Au2Sn3 (P6_3/mmc), neutral tin vacancy (4-fold site), 40-atom cell, Sn-rich by DFT (r2SCAN) (remark: doubtful) → energy of formation 0.34 eV
In5Te6 (C2/m), neutral tellurium vacancy (site 2 of 2), 33-atom cell, In-rich by hybrid DFT (HSE06) (remark: doubtful: it includes the strain energy of another functional's geometry) → energy of formation 0.78 eV
Hf6NO (R-3) by r²SCAN+D3(BJ) → mean density of states in a window of roughly ±0.2 eV centred on E_F 0.407 states/eV per atom
Ta15Ru (Pm-3m) by DFT (r2SCAN) → unit-cell parameter a 6.568 angstrom
CsPO2H2 (Pnma), nitrogen incorporated on the phosphorus sublattice, 1 in 8 by hybrid DFT (HSE06) → unit-cell parameter a 8.662 angstrom, b 6.630 angstrom, lattice constant c 8.122 angstrom, ⟨d⟩ from the doped site to its 4 NNs 1.193 angstrom, ΔV_atom/V_atom -1.067 %
ScZn2 (P63/mmc), (10-10) surface, 9.0 Å film by DFT (r2SCAN) → WF 3.45 eV
Sr2CeO4 (Pbam), (010) face, 5.1 Å film by DFT (r2SCAN) → calculated E_g (direct) 2.702 eV
Ge7SSe2Te4 (Cm), neutral antisite germanium on the selenium sublattice (3-fold site), 42-atom cell by DD-RSH-CAM+SOC → calculated widest gap in the density of states around E_F 0.323 eV
Nb4AuZnC2 (P-6m2), neutral antisite niobium on the gold sublattice, 32-atom cell by BLYP → mean density of states in a window of roughly ±0.4 eV centred on E_F 0.598 states/eV per atom
SnGeBi2Te5 (R3m), indium incorporated on the tin sublattice, 1 in 4 by hybrid DFT (HSE06) → calculated widest gap in the density of states around E_F 0.322 eV, calculated HOMO-LUMO gap 0.000 eV
BaIn2Te4 (Cccm), Sb substituting for Te (site 1 of 2), 1 in 16 by SOGGA (remark: doubtful) → calculated widest gap in the density of states around E_F 0.479 eV
Zr2Ti3Ir (R-3m), Ta substituting for Zr, 1 in 8 by r²SCAN+D3(BJ) → energy of substitution 0.34 eV